Computed values

When Ni6Li6Zn2SnGe in Fmm2 is calculated with DFT-LDA, the calculated band gap is 0.00 eV.